DFT results

Compound	Symmetry	System	Method	Density of states within about 0.4 eV of the Fermi level [states/eV per atom]
Zr6FeBi2	P31m	neutral Zr vacancy (14-fold site), 27-atom cell	BEEF-vdW	0.963